Formula	Symmetry	Method	Aggregate shear-wave velocity V<sub>S</sub> [km/s]	Elastic Debye temperature θ<sub>D</sub> [K]
tetragonal AsGa<sub>4</sub>P<sub>2</sub>Sb	I-4	SevenNet-l3i5 (machine-learned potential)	2.635	305.0